Computed values

At the DFT (r2SCAN) level, orthorhombic intermetallic Mg2Pt in Pnma, orthorhombic shows a Fermi-level density of states g(E_F) in the presence of SOC of 0.31 per eV per atom and a binding energy per atom relative to free atoms (SOC included) of 3.54 eV per atom. According to DFT (r2SCAN), ZrTi5Sn3 in P63/mcm has a Fermi-level density of states g(E_F) in the presence of SOC of 0.10 per eV per atom. At the DFT (r2SCAN) level, hexagonal intermetallic MgAuIn in P-62m, hexagonal shows a Fermi-level density of states g(E_F) in the presence of SOC of 0.38 per eV per atom. At the r2SCAN+rVV10 level, monoclinic calcium scandium zirconium antimonide (Ca2ScZrSb4) in P2/m, monoclinic shows a Fermi-level density of states g(E_F) in the presence of SOC of 0.27 per eV per atom. At the DFT (r2SCAN) level, orthorhombic intermetallic Sc5Ir6Al in Immm, orthorhombic shows a Fermi-level density of states g(E_F) in the presence of SOC of 0.08 per eV per atom and a binding energy per atom relative to free atoms (SOC included) of 6.24 eV per atom. According to DFT (r2SCAN), HfAg5 in C2/m has a Fermi-level density of states g(E_F) in the presence of SOC of 0.46 per eV per atom. At the DFT (r2SCAN) level, orthorhombic tantalum ruthenium germanide (Ta3Ru4Ge) in Pmmm, orthorhombic shows a Fermi-level density of states g(E_F) in the presence of SOC of 0.67 per eV per atom. At the r2SCAN+rVV10 level, trigonal cadmium antimonide (CdSb2) in P-3m1, trigonal shows a Fermi-level density of states g(E_F) in the presence of SOC of 0.41 per eV per atom. At the DFT (r2SCAN) level, monoclinic intermetallic Ba3Zn2Sn2 in C2/m, monoclinic shows a Fermi-level density of states g(E_F) in the presence of SOC of 0.50 per eV per atom. According to DFT (r2SCAN), orthorhombic intermetallic FeRh2Ir in Cmmm, orthorhombic has a Fermi-level density of states g(E_F) in the presence of SOC of 0.87 per eV per atom and a binding energy per atom relative to free atoms (SOC included) of 5.50 eV per atom. At the DFT (r2SCAN) level, monoclinic magnesium palladium antimonide (MgPd3Sb) in P2/m, monoclinic shows a Fermi-level density of states g(E_F) in the presence of SOC of 0.34 per eV per atom. According to DFT (r2SCAN), Ba2Zn4Ge3Bi in P-4m2 has a Fermi-level density of states g(E_F) in the presence of SOC of 0.19 per eV per atom.